Crystal	Space group	Case	Functional	Remark	Specific surface energy [J m-2]
monoclinic TiGeO4(100) surface	C2/m, monoclinic	film thickness 14.0 Å	MACE-MPA-0 (machine-learned potential)	-	1.02
tetragonal LaNbPO(100) surface	P4/nmm, tetragonal	film thickness 12.0 Å	MS0	doubtful: it includes the strain energy of another functional's geometry	1.38